Calculated properties

Within r2SCAN, Ca₃RhCu [P2₁/m] is found to have a mean interatomic distance between rhodium and its 9 nearest neighbouring atoms of 3.104 Å.